Simulation summary

With PBEsol, we obtain for HfTi3P4 (Pm-3m) (remark: without LO-TO splitting) a top optical phonon of 405 cm-1.
Calculations on MgCu2GeTe4 (I-42m) (at 2 GPa) with PBEsol (remark: without LO-TO splitting) yield a top optical phonon of 273 cm-1.
Calculations on ScWF6 (Fm-3m) with vdW-DF-cx (remark: without LO-TO splitting) yield a top optical phonon of 582 cm-1.
With SevenNet-l3i5 (machine-learned potential), we obtain for SnPb2Se3 (P-3m1) (remark: without LO-TO splitting) a top optical phonon of 153 cm-1.